Formula & Symmetry & Functional & Result & experiment \\
\hline
ScHf2Rh & Immm & DFT-r2SCAN & ρλ product along the least favorable axis 20.2 ×10⁻¹⁶ Ω m² & - \\
MnCo2 & Cmcm & DFT-r2SCAN & magnetic moment 2.3 μB per atom & - \\
Na3LiTc2O6 & C2/m & DFT-HSE06 & calculated E$_{gap}$ 3.5 eV & - \\
Li$_{3}$PdSc$_{3}$O$_{8}$ & R$\bar{3}$m & r2SCAN shifted to the HSE06 gap & lowest photon energy with direct absorption coefficient α$_{dir}$ ≥ 1 μm⁻¹ 4.02 eV; calculated onset energy in excess of the band gap E$_{g}$ 0.52 eV; lowest photon energy with direct absorption coefficient α$_{dir}$ ≥ 10 μm⁻¹ 4.52 eV; direct optical absorption coefficient α at λ = 589 nm 0.00 per μm; theoretical maximum power conversion efficiency of a 0.5 μm thick solar cell from direct absorption 0.2 % & - \\
Na$_{2}$MgZr$_{2}$Se$_{6}$ & C2/m & r2SCAN+rVV10 & average volume per atom 24 Å^3/atom & - \\
TlAg(CO$_{3}$)$_{2}$ & R$\bar{3}$ & r2SCAN shifted to the HSE06 gap & calculated onset energy in excess of the band gap E$_{g}$ 0.19 eV; lowest photon energy with direct absorption coefficient α$_{dir}$ ≥ 10 μm⁻¹ 3.39 eV; direct optical absorption coefficient α at λ = 589 nm 0.00 per μm; theoretical maximum power conversion efficiency of a 0.5 μm thick solar cell from direct absorption 12.1 % & - \\
Y$_{6}$As$_{2}$P$_{3}$Te & C2/m & DFT-r2SCAN & plasma frequency 3.15 eV; square root of the mean-square Fermi velocity 7.40 ×10⁵ m/s; ρ·λ 37.8 ×10⁻¹⁶ Ω m²; minimum plasma frequency 2.69 eV; highest plasma frequency ω$_{p}$ in any direction 3.52 eV; ρλ along the most favorable axis 31.6 ×10⁻¹⁶ Ω m² & - \\
Sr$_{2}$NiCuSb$_{2}$ & P$\bar{6}$m2 & r2SCAN+rVV10 & reflectance at 450 nm 36 %; reflectance at 550 nm 34 %; reflectance at 633 nm 34 %; reflectance at 650 nm 35 % & - \\
SrGe2O5 & C2/c & DFT-r2SCAN & average volume per atom 12 Å^3/atom & - \\
Li2PtF6 & P42/mnm & DFT-HSE06 & calculated E$_{gap}$ 4.8 eV & - \\
Na$_{2}$IrH$_{2}$F$_{8}$ & C2/m & DFT-r2SCAN & Curie-Weiss temperature θ$_{CW}$ 0.037 K & - \\
Gadox (gadolinium oxysulfide) & - & r2SCAN shifted to the HSE06 gap & n$_{⊥c}$ (λ = 589 nm) 2.24; refractive index n$_{c}$ at 589 nm 2.25 & refractive index 2.2 \\
CeAg3Cl7 & Cm, no. 8 & r2SCAN+rVV10 shifted to the HSE06 gap & refractive index along the b axis at 589 nm 1.93; index of refraction for 589 nm light polarized perpendicular to the bc-plane 2.26; refractive index n$_{c}$ at 589 nm 2.72 & - \\
Hf$_{6}$Rh$_{5}$Zn & Immm & DFT-r2SCAN & calculated E$_{gap}$ 0.0 eV & - \\
TlPb$_{2}$PuCl$_{8}$ & Pmmm & r2SCAN+rVV10 shifted to the HSE06 gap & n(0) 1.91; optical permittivity ε$_{opt}$ 3.65; optical constant n at 589 nm 1.95; double refraction at long wavelengths 0.020; Δn at 589 nm 0.022; Abbe value 37 & - \\
Sr3Mn2HfO9 & P-3m1 & r2SCAN+U & Mn-projected spin moment magnitude from a calculation with spin-orbit coupling 2.53 μB & - \\
Rb6AgF12 & R-3 & DFT-r2SCAN & formation energy from the elements -2.1 eV atom⁻¹ & - \\
Zr$_{3}$Co$_{8}$Ga & R3m & DFT-r2SCAN & average volume per atom 14 Å^3/atom & - \\
Rb$_{3}$PrNd$_{2}$S$_{6}$ & C2/m & r2SCAN+rVV10 & electron DOS mass m$_{de}$ 1.4 m_e; conduction-band effective DOS at 300 K 4e+19 per cm³; energy difference between the first and second conduction bands 0.45 eV; hole effective mass 1.0 m_e; hole DOS mass m$_{dh}$ 1.8 m_e; VB effective density of states at 300 K 6.2e+19 per cm³ & - \\
C$_{16}$H$_{12}$N$_{2}$ & P2$_{1}$/c & r2SCAN+rVV10 & occupation n_2p per C atom 2.8; occupied C 2p band centre relative to the VBM -4.95 eV; occupation n_1s per H atom 0.7; occupied H 1s band centre relative to the VBM -5.41 eV; occupation n_2p per N atom 3.6; occupied N 2p band centre relative to the VBM -3.39 eV & - \\
MgAu$_{5}$Ga & P4/mmm & DFT-r2SCAN & interband imaginary permittivity ε″ at 3 eV 7.2; interband imaginary permittivity ε″ at 5 eV 4.0 & - \\
Cu$_{3}$CdTi$_{4}$O$_{12}$ & Im$\bar{3}$ & r2SCAN+U & V$_{zz}$(Cu) -11.3 ×10²¹ V/m²; quadrupole asymmetry parameter for copper 0.14; Cu NQCC (absolute value) 60.0 MHz; highest nuclear quadrupole resonance frequency of copper 30.1 MHz; V$_{zz}$(Cd) 0.00 ×10²¹ V/m²; V$_{zz}$(Ti) -0.27 ×10²¹ V/m² & - \\
Li$_{2}$TlCrF$_{8}$ & Cmmm & r2SCAN+U & μ_0M_s 0.25 T & - \\
MgIrGa & P$\bar{6}$m2 & DFT-r2SCAN & formation energy from the elements -0.5 eV atom⁻¹ & - \\
Sc$_{3}$IrGe$_{3}$ & Pnma & DFT-r2SCAN & average volume per atom 18 Å^3/atom & - \\
In2F3 & C2/m & DFT-r2SCAN & electron DOS mass m$_{de}$ 0.67 m_e; conduction-band effective DOS at 300 K 1.4e+19 per cm³; energy difference between the first and second conduction bands 2.01 eV; hole effective mass 0.87 m_e; hole DOS mass m$_{dh}$ 1.3 m_e; VB effective density of states at 300 K 3.9e+19 per cm³ & - \\
Ti$_{2}$MnRu & P4/mmm & DFT-r2SCAN & magnetic moment 0.2 μB per atom & - \\
RhTiRuSe$_{4}$ & Cm & DFT-r2SCAN & μ_0M_s 0.033 T; spin polarisation at the Fermi level 10 % & - \\
Gd2Mo4O15 & P-1 & DFT-r2SCAN & band-gap shift per unit pressure -6.1 meV/GPa; calculated change in band gap per unit volumetric strain 0.38 eV; calculated volume deformation potential of the minimum direct band gap 0.25 eV; slope of ln(magnetic moment) vs. ln(volume) 0.01; K 61.9 GPa & - \\
Li$_{2}$Ga$_{7}$ & Cm & DFT-r2SCAN & average volume per atom 19 Å^3/atom & - \\
Ti2FeGa & P4/mmm & DFT-r2SCAN & interband imaginary permittivity ε″ at 3 eV 21; interband imaginary permittivity ε″ at 5 eV 9.9 & - \\
V$_{4}$CrNi & P4/mmm & DFT-r2SCAN & plasma frequency 3.41 eV; square root of the mean-square Fermi velocity 2.48 ×10⁵ m/s; ρ·λ 12.1 ×10⁻¹⁶ Ω m²; minimum plasma frequency 3.11 eV; highest plasma frequency ω$_{p}$ in any direction 3.55 eV; ρλ along the most favorable axis 11.5 ×10⁻¹⁶ Ω m² & - \\